First-principles data

Within DFT-PBEsol, TiNbN2 in P4/mmm is found to have a lattice constant a of 3.041 Å, a lattice constant c of 4.296 Å, a density of 7.053 g/cm³, a mean distance to the nearest neighbour of 2.148 Å, a shortest distance from Nb to its first shell of neighbours of 2.148 Å and a longest distance from Nb to its first shell of neighbours of 2.151 Å.